{"formula": "C49 ZrSi2(001) / 7 atomic planes of N-terminated rock-salt TiN(111) / C49 ZrSi2(001) junction", "case": "listed from the bottom up, matched at 4:15:4 surface cells, strained by up to 3.8%, each crystal's close-packed rows turned from the last one's by 5° then 5°", "xc": "r²SCAN", "remark": "an idealized interface; a lower structure may exist", "layer spacing where the lower ZrSi2 slab meets TiN [Å]": 1.34, "minimum Si-N distance at the interface between the lower ZrSi2 and the TiN [Å]": 1.76, "minimum Si-Ti distance at the interface between the lower ZrSi2 and the TiN [Å]": 2.68, "minimum Zr-N distance at the interface between the lower ZrSi2 and the TiN [Å]": 2.14, "minimum Zr-Ti distance at the interface between the lower ZrSi2 and the TiN [Å]": 3.03}
{"formula": "otherwise H-terminated Ge(001)-(2×1)", "case": "reaction SiH2Cl* + H* → SiH2* + HCl(g) (elimination from an adsorbed fragment; the group's Cl leaves with the other site's H) at neighbouring atoms of two dimers in one row (Ge-SiH2Cl and Ge-H), 2.56 nm² cell", "xc": "r²SCAN+rVV10", "ZPE(TS) − ZPE(initial state of the path) [eV]": -0.08}
{"formula": "Ni on free-standing pristine 1L 1H-MoS2 under +4% biaxial strain (tensile)", "xc": "RPBE on r²SCAN+rVV10 geometries", "remark": "the same calculation in r2SCAN+rVV10 missed its lab check", "E_ads at the most favorable site, referenced to the isolated atom, positive for binding [eV]": 2.82, "transition-state energy relative to the isolated atom, for passage through the sheet [eV]": -0.51}
{"formula": "gas-phase dissociative ionization e⁻ + SiMe2Cl2 → SiMe2Cl⁺ + Cl + 2 e⁻", "xc": "r²SCAN-D4//ωB97X-D3(BJ)", "remark": "not checked against measurements", "thermochemical threshold at 0 K [eV]": 11.63}
{"formula": "CCH2CH2C* dissociation to CCH2CHC* + H* at the (0001) surface of ruthenium", "xc": "harmonic transition-state theory on rev-vdW-DF2", "remark": "this method missed its lab check on barriers", "log10 of the rate constant of the forward reaction in s⁻¹ at 200 °C": 8.7, "log10 of the rate constant of the forward reaction in s⁻¹ at 300 °C": 9.5, "log10 of the rate constant of the forward reaction in s⁻¹ at 400 °C": 10.0, "300 °C reverse rate constant per site at unit coverages, log10(k/s⁻¹)": 7.0}
{"formula": "C", "sg": "Fd-3m", "case": "Mg on C's site, charge -1, spin 1/2, about C3v symmetry, nucleus: C with 3 C at 1.48 to 1.49 Å and 1 Mg at 1.88 Å, with the most spin", "xc": "PBEsol on HSE06 geometries", "remark": "not a gapped ground state in this method", "¹³C isotropic hyperfine parameter a_iso [MHz]": 26.8, "b(¹³C) (where A∥ = a + 2b) [MHz]": 36.5, "∫(ρ↑ − ρ↓) dV over the atom's Voronoi cell [electrons]": 0.297}
{"formula": "zinc-blende indium phosphide", "sg": "F-43m, No. 216", "case": "H substituting for P", "xc": "r²SCAN+rVV10 with HSE06 band edges", "most positive thermodynamically stable charge state [e]": 2, "lowest value of q among the stable charge states [e]": 0.00}
{"formula": "first transition state in the aqueous cleavage of the B-O bond of [B(OH)F2-OSiH3]⁻ (a cluster model of borosilicate glass) by HF", "case": "3 further explicit waters, etchant at 1 mol/L, dissociative path; at this point: B-O breaks and H transfer", "xc": "B3LYP-D4/C-PCM", "B–O(leaving group) distance [Å]": 2.308, "modulus of the imaginary frequency ωi [cm⁻¹]": 65}
{"formula": "aqueous Ge-H bond oxidation with AcOOH as the oxidant in the GeH(SiH3)2-H cluster used to model SiGe", "case": "3 further explicit waters, etchant at 1 mol/L, one-step oxidation", "xc": "ωB97M-V/SMD//B3LYP-D4", "remark": "this method missed its lab check; probably too high, as this functional overestimates saddles with a long O-O bond", "electronic energy of the transition state relative to the separated reactants (Ge-O forms, H-O forms, Ge-H breaks, O-O breaks and 2 H transfers) [kJ/mol]": 87.3}
{"formula": "single Ga atom adsorbed on clean GaN(10-10)", "xc": "r²SCAN+rVV10", "nearest N neighbor distance at the minimum-energy binding site [Å]": 2.04, "adatom height at the lowest-energy site, relative to the outermost atom of the clean surface [Å]": 1.77, "Bader charge in the ground-state adsorption site [e]": 0.44, "magnitude of the adatom's Hirshfeld magnetic moment (spin only) at the lowest-energy site [Bohr magnetons]": 0.44}
{"formula": "reaction Ti(CH3)2Cp2* → Ti(cyclo[CCHCHCHCH])(CH3)2(Cp)* + H* on Al-terminated Al3Ti(110) precovered with 2.7 CH3CH(CH2)CH3 per nm²", "case": "1.87 nm² cell", "xc": "RPBE//rev-vdW-DF2", "remark": "the barrier may be too high, as the path starts above the reactants' lowest state; the clean surface's value is doubtful", "ΔΔE_TS (covered − clean, each vs. gas phase) [eV]": 1.25}
{"formula": "hexagonal La2O3", "sg": "P-3m1", "case": "Co migration by the interstitial mechanism, path: the lowest for long-range travel within one plane, charge 0", "xc": "HSE06", "remark": "a rival form or path lies close; the supercell may bias an open shell's anisotropy; not checked against measurements", "slope of migration energy vs. tensile biaxial strain in the (001) plane [meV/%]": 163, "minimum strain derivative of the migration barrier over orientations, uniaxial stress along [100] (tensile strain positive) [meV/%]": 2, "(∂Em/∂ε)_max over orientations, uniaxial stress along [100], tension positive [meV/%]": 70}
{"formula": "Ti(OMe)4 adsorbed on bare Si(100), with buckled dimers (p(2×2))", "case": "coverage 0.85 per nm², intact", "xc": "ωB97M-V//r²SCAN+rVV10", "remark": "the same calculation in r2SCAN+rVV10 missed its lab check; counts from the monomer, though the vapour can be largely dimers", "adsorbate binding energy Eb (more negative = stronger binding) [eV]": -2.90}
{"formula": "SiF adsorbed on Si-terminated PtSi(011) (axes b < a < c)", "xc": "optB88-vdW//rev-vdW-DF2", "remark": "the same calculation in rev-vdW-DF2 missed its lab check", "formation energy relative to HF(g), SiH4(g) and H2(g) [eV]": -1.46}
{"formula": "non-crystalline In–Ga–Zn oxide with [In]:[Ga]:[Zn] = 3:1:1", "case": "Ga atom (with a share of the trapped electrons; neighbours O at 1.78, 1.92 and 2.02 Å; nearest metal Ga at 2.34 Å; 3.4 Å from the defect) at interstitial H (charge -1; as a hydroxyl; nearest metals Ga at 2.5 Å, In at 2.7 Å, In at 3.0 Å, In at 3.0 Å and In at 3.3 Å)", "xc": "LAK ΔSCF on r²SCAN geometries", "remark": "not checked against measurements; a learned potential made the glass; it may ionize in a larger cell; metals trap two of the electrons, and in HSE06 such forms are almost never as stable as charge +1; includes a lasting rearrangement of the glass; without the cell's charged background, about 0.2 eV higher per unit of positive charge", "Ga 2p core-level binding energy shift relative to the Ga average in the defect-free film [eV]": -0.94}
{"formula": "Ca-doped monoclinic ZrO2 (P21/c) with Ca on 3.12% of cation sites and charge-compensating vacancies on 1.56% of O sites", "case": "clamped to the polar phase's (001) plane at -3% biaxial strain, in its own lowest orientation, one quasi-random Zr31CaO63 cell", "xc": "r²SCAN+rVV10", "effective coordination of Ca atoms": 5.8, "average first-shell bond length of Ca [Å]": 2.246, "effective coordination of Zr atoms": 6.5, "average first-shell bond length of Zr [Å]": 2.112, "effective coordination of O atoms": 3.3, "average first-shell bond length of O [Å]": 2.113}
{"formula": "interstitial H in amorphous In-Zn oxide (In:Zn = 5:1)", "case": "174-atom sample no. 6", "xc": "HISS", "remark": "a learned potential made the glass; not checked against measurements", "Ec − E(+1/-1) between the ground-state sites of the two charge states (q = -1: hydride only) [eV]": -0.90, "(+1/-1) charge transition level below the conduction band minimum, between the most stable site of each charge state [eV]": -0.90}
{"formula": "aqueous B-O scission with OH⁻ as the etching species (B(OH)2-OB(OH)2 cluster for B2O3)", "case": "3 further explicit waters, etchant at 1 mol/L, an alternative to the lowest path found, associative path", "xc": "ωB97M-V/SMD//B3LYP-D4", "remark": "this method missed its lab check", "ΔG‡ at 25 °C (maximum rise in G from the reactants or any prior minimum) [kJ/mol]": 43.5}
{"formula": "ruthenium adatom on copper (100)", "xc": "transition-state theory on r²SCAN+rVV10", "remark": "this method missed its lab check on barriers; the prefactor is assumed, and may be tenfold off", "exchange frequency per pathway with a surface atom at 25 °C [s⁻¹]": 0.30, "exchange frequency per pathway with a surface atom at 100 °C [s⁻¹]": 130, "exchange frequency per pathway with a surface atom at 250 °C [s⁻¹]": 130000, "exchange frequency per pathway with a surface atom at 400 °C [s⁻¹]": 6e+06}
{"formula": "hydroxylated (-111) surface of monoclinic HfO2 with 2.3 terminal and 2.3 bridging OH groups per nm²", "case": "C atom (bonded to 3 H and C; one of 2 alike) of intact adsorbed iPrOH, coverage 0.76 per nm²", "xc": "r²SCAN ΔSCF on r²SCAN+rVV10 geometries", "remark": "not checked against measurements", "core-level C 1s binding-energy shift (relative to C bonded to 3 H and C in gaseous iPrOH) [eV]": -0.54, "initial-state part of the C 1s shift (relative to C bonded to 3 H and C in gaseous iPrOH) [eV]": 0.49, "final-state (screening) part of the C 1s shift (relative to C bonded to 3 H and C in gaseous iPrOH) [eV]": -1.03}
{"formula": "amorphous HfO2 between TiN(001) electrodes", "case": "added O atom (bonded to 1 Ti at 1.89 Å and 2 Hf at 2.00 to 2.05 Å; 1.7 Å into the amorphous HfO2 from the electrode's outer plane) at interstitial O (1.7 Å into the amorphous HfO2 from the electrode's outer plane) in a stack", "xc": "r²SCAN ΔSCF", "remark": "atoms' shifts narrowly missed their lab check; one small model of the interface; the stack has a lower, rebuilt form; includes a wider rearrangement of the stack; atoms move off their sites; the shift's zero is unsure by a few tenths of an eV", "O 1s XPS chemical shift from the mean binding energy 3–5.5 Å from the metal electrode in defect-free amorphous HfO2 [eV]": -0.90}
{"formula": "180° DW on (11-20) in wurtzite-type MgSe", "case": "the armchair inversion boundary", "xc": "HSE06 on r²SCAN+rVV10 geometries", "remark": "not checked against measurements", "domain wall energy [mJ/m²]": 81.7, "barrier to domain-wall propagation by one step, whole wall moving together [mJ/m²]": 93.5}
{"formula": "gas-phase adduct of IrCl3 with Si2H6 preceding the silylation step that forms Ir(SiH3)Cl2 and SiH3Cl", "case": "triplet", "xc": "ωB97M-V//ωB97X-D3(BJ)", "remark": "not checked against measurements; strong spin-orbit coupling is left out", "enthalpy change from the free reactants at 298 K [kJ/mol]": -124.6}
{"formula": "gaseous SF5Cl", "case": "name: chloropentafluorosulfur", "xc": "ωB97M-V without VV10//ωB97X-D3(BJ)", "dipole moment [D]": 0.57}
{"formula": "a-GaZnO (Ga:Zn = 1:1)", "case": "O atom (bonded to 2 Ga and 1 Zn at 1.86 to 1.96 Å) (the higher in coupling of 2 such), defect-free, quenched sample 1", "xc": "HSE06 on r²SCAN geometries", "remark": "such values missed their lab check; a learned potential made the glass", "C_Q(¹⁷O) [MHz]": 6.65}
{"formula": "decomposition step of surface-bound cyclic CH2CH2CH2CH2CH to cyclic CH2CH2CH2CHCH plus adsorbed H on N/Ti-terminated TiN(100)", "xc": "r²SCAN+rVV10//rev-vdW-DF2", "remark": "the same calculation in rev-vdW-DF2 missed its lab check", "Ea from the adsorbed reactant [eV]": 1.18}
{"formula": "H at an O vacancy site in amorphous Ga Zn oxide with Ga and Zn in the atomic ratio 2:1", "case": "Fermi level at the conduction band minimum, against ½O2 and ½H2", "xc": "HSE06 (relaxed in HSE06)", "remark": "a learned potential made the glass; not checked against measurements; some of its traps are shallow in r2SCAN, and may ionise in a larger cell", "standard deviation of the formation energy over sites, charge state -1 [eV]": 0.46}
{"formula": "solid In(CH2tBu)(acac)(Me) (CH2tBu has SMILES CC(C)(C)[CH2-])", "case": "molecular crystal, space group P21/c, 4 formula units per primitive cell", "xc": "PBE0-D4//rev-vdW-DF2", "remark": "the same calculation in rev-vdW-DF2 missed its lab check on differences between like compounds", "static-lattice sublimation energy [kJ/mol]": 97.4, "molar sublimation enthalpy Δ_subH_m(298 K) [kJ/mol]": 91.9, "dispersion component (D4) of the static energy of sublimation [kJ/mol]": 101.0}
{"formula": "fluorinated α-Al2O3(0001), with 10.2 F per nm²", "case": "reaction AlCl3* → Al vacancy + AlCl3(g) at a top Al atom (originally bonded to 3 F and 3 O), in a rebuilt form of the surface, 1.37 nm² cell", "xc": "r²SCAN+rVV10", "remark": "not checked against measurements; a state may be metastable; the starting site has a lower form; the surface has many rebuilt forms, and lower ones may exist", "energy cost of releasing the etch product from the surface into the gas phase [eV]": 4.36}
{"formula": "amorphous TiO2 with 4.1 OH per nm²", "case": "reaction O-H* + HfCl4 → O-HfCl3* + HCl at a full inhibitor layer of bis(dimethylamino)dimethylsilane (bound by SiMe2(NMe2)2 + H* → SiC4H12N* + C2H7N; 2.0 per nm²), less one molecule per cell,, 1.46 nm² cell", "xc": "optB88-vdW//r²SCAN+rVV10", "remark": "not checked against measurements; one patch of a glass that a learned potential made", "ΔE_rxn (separated reactants → separated products) [eV]": -0.93}
{"formula": "the Al adatom on Al/Ni-terminated CsCl-type NiAl(211)", "case": "ideal cut", "xc": "GGA-PBEsol", "remark": "not checked against measurements", "ΔEf^eff vs. stoichiometric bulk at 300 °C [eV]": 0.22}
{"formula": "zinc-blende gallium arsenide", "case": "As-site vacancy, charge +2, spin 1/2, about C3v symmetry, nucleus: Ga with 4 As at 2.45 to 2.48 Å, 3.82 Å from the atom with the most spin, mean of 3 alike", "xc": "PBEsol on HSE06 geometries", "remark": "this charge is never the stable one", "∫(ρ↑ − ρ↓) dV over the atom's Voronoi cell [electrons]": 0.007}